Simulation summary

[DFT-HSE06] quartz (silicon dioxide) in P3221, Cr_{Si} center, charge +1, spin 1/2, about C2 symmetry, nucleus: Cr with 4 O at 1.67 to 1.68 Å, part of the defect and with the most spin: spin-up minus spin-down electron count in the atom's Voronoi cell = 0.951 electrons, net s-electron spin within the atom's projector augmented-wave sphere = 0.018 electrons, local p-channel spin population (PAW-sphere projection) = 0.003 electrons, d-orbital spin population in the atom's PAW sphere = 0.945 electrons